Calculated properties

compound	space group	system	method	remark	result
magnesium metagermanate (MgGeO3)	-	(110)-cut slab, around 8 angstroms thick, outermost oxygen swapped out for sulfur	DFT-HSE06	-	ionization potential 6.61 eV
K2MnHgCl6	P-1, no. 2	-	DFT-r2SCAN	not the ground state	electron effective mass 0.45 m_e
ScInAl2N4	C2/m, no. 12	(010) surface plane, film thickness 6.1 Å	r²SCAN+rVV10	-	surface energy 2.45 J/m2
Mg2Cd2ZnS3Se2	Cm	-	DFT (LDA)	doubtful: it includes the strain energy of another functional's geometry	formation energy -0.92 eV/atom
Tl2O2ClBr	Pmm2, no. 25	2D form, 3-layer-thick film	SevenNet-0+D3(BJ) (machine-learned potential)	-	cleavage energy 0.23 J/m2
Y2ScN3	P-3m1, no. 164	(11-20) surface plane, film thickness 6.7 Å	DFT-HSE06	-	computed band gap 1.92 eV
MnPdS2	R-3m, no. 166	(11-20) surface plane, film thickness 7.8 Å	DFT-HSE06	-	computed band gap 0.00 eV
Cu2Ge3O8	C2/m, no. 12	(100) surface plane, film thickness 4.8 Å	r²SCAN+D3(BJ)	not the ground state	magnetic moment 0.15 μB/atom